formula  symmetry  functional  film's extinction coefficient k at 365 nm  film's refractive index n at 365 nm
tetragonal MoGeSi  No. 107  r2SCAN, with independent particles  3.17  4.99
orthorhombic tantalum gallium silicide (TaGaSi)  No. 63  r2SCAN+D4, with independent particles  3.05  3.86
trigonal lithium silver lead telluride (Li3AgPb2Te4)  No. 164  r2SCAN+rVV10 with the gap of HSE06, with independent particles  2.37  4.01
orthorhombic rhenium manganese copper silicide (Re2MnCuSi5)  No. 44  r2SCAN with the gap of HSE06, with independent particles  1.96  4.63
rhombohedral scandium gold tin silicide (Sc2Au2SnSi)  No. 160  r2SCAN with the gap of HSE06, with independent particles  2.86  3.08
cubic TiOSe  No. 198  r2SCAN+U with the gap of HSE06, with independent particles  1.85  4.16
tetragonal cobalt ruthenium silicide (CoRuSi3)  No. 116  r2SCAN, with independent particles  1.96  3.42
hexagonal intermetallic HfRhBi  No. 186  r2SCAN, with independent particles  3.00  3.05
orthorhombic vanadium nickel boride (VNiB)  No. 62  r2SCAN, with independent particles  2.87  2.53
tetragonal rhenium gallium silicide (ReGaSi)  No. 129  r2SCAN with the gap of HSE06, with independent particles  1.90  4.81
trigonal intermetallic Sc2Ru3In  No. 164  r2SCAN, with independent particles  2.40  3.40
tetragonal TiSiSe  No. 129  r2SCAN+rVV10, with independent particles  2.50  3.24
Ag3SnGe3SiP6  I222  r2SCAN with the gap of HSE06, with independent particles  2.32  4.18
tetragonal Zr2TiIr3BiSb2  No. 119  r2SCAN with the gap of HSE06, with independent particles  2.66  4.19
hexagonal yttrium zinc silicide (YZnSi)  No. 194  r2SCAN, with independent particles  1.98  2.95
SrGe3Si4  P-3m1  r2SCAN, with independent particles  2.51  4.15
tetragonal cadmium aluminum tin antimonide (CdAl2SnSb4)  No. 82  r2SCAN+rVV10 with the gap of HSE06, with independent particles  2.09  4.15
rhombohedral intermetallic Ca3LaIn4  No. 166  r2SCAN, with independent particles  2.50  1.25
BaLa2O2  I4/mmm  r2SCAN, with independent particles  0.72  1.32
NiSc2RuTe2  I-42d  r2SCAN with the gap of HSE06, with independent particles  2.19  3.69
tetragonal intermetallic Ta3Re2Au5  No. 123  r2SCAN, with independent particles  2.77  2.64
cubic intermetallic TiRe2Al  No. 225  r2SCAN, with independent particles  2.51  4.35
orthorhombic PbSb2S4  No. 62  r2SCAN with the gap of HSE06, with independent particles  2.63  3.98
orthorhombic titanium ruthenium oxide (TiRuO4)  No. 65  r2SCAN, with independent particles  1.39  2.81
tetragonal intermetallic Ni4Ru2Rh  No. 139  r2SCAN, with independent particles  4.08  1.50
tetragonal lithium barium arsenide (LiBaAs)  No. 129  r2SCAN with the gap of HSE06, with independent particles  1.40  3.01
tetragonal intermetallic RuGaAl  No. 129  r2SCAN, with independent particles  2.44  3.77
hexagonal strontium technetium oxide (SrTcO3)  No. 194  r2SCAN with the gap of HSE06, with independent particles  1.33  3.34
Nd3CuO  Cmcm  r2SCAN, with independent particles  1.93  1.98
Sc5Sb4Se  I4/m  r2SCAN, with independent particles  2.21  2.73
monoclinic Ti20Ge9Sb3  No. 6  r2SCAN, with independent particles  1.92  2.78
rhombohedral nickel cobalt oxide (Ni4CoO8)  No. 166  r2SCAN+U with the gap of HSE06, with independent particles  1.56  3.56